1. Ti4MoGa3 intermetallic (#139): r²SCAN real part of the relative permittivity at 633 nm 6.4, imaginary part of the dielectric function at 633 nm 28